r²SCAN gives NaAcGeSe<sub>4</sub> (space group #4) a ΔH<sub>f</sub> of -1.32 eV per atom.